First-principles data

cubic As (Pm-3m) by BLYP → density of states within about 0.2 eV of the Fermi level 0.489 states/eV per atom, mean Fermi velocity 15.18 10⁵ m/s
rhombohedral ordered InP0.5Sb0.5 (R-3m) by r2SCAN+rVV10 → density of states within about 0.2 eV of the Fermi level 0.454 states/eV per atom, mean Fermi velocity 8.028 10⁵ m/s
tetragonal LaNi2B2C (I4/mmm) by DFT (PBEsol) → density of states within about 0.2 eV of the Fermi level 0.387 states/eV per atom
orthorhombic WGa4 (Immm) by DFT (PBE) → density of states within about 0.2 eV of the Fermi level 0.350 states/eV per atom
trigonal PdPtTe2 (P-3m1), under uniaxial strain of +1.2% in the [1-100] direction by DFT (PBE) → density of states within about 0.2 eV of the Fermi level 0.553 states/eV per atom, energy relative to the unstrained cell 0.548 meV/atom, uniaxial stress, positive in tension 0.626 GPa
cubic TaCo2 (Fd-3m) by DFT (PBEsol) → density of states within about 0.2 eV of the Fermi level 1.407 states/eV per atom, spin polarisation near the Fermi level -16.84 %, largest spin moment on one atom 0.292 μB
tetragonal K4Cd2CS2 (P4/mmm) by DFT-LDA → density of states within about 0.2 eV of the Fermi level 0.534 states/eV per atom
RuCoMnNi (Pmmm), on the lattice of RuCoPdNi by r2SCAN meta-GGA → density of states within about 0.2 eV of the Fermi level 0.800 states/eV per atom, mean Fermi velocity 3.380 10⁵ m/s, spin polarisation near the Fermi level -44.21 %, largest spin moment on one atom 3.883 μB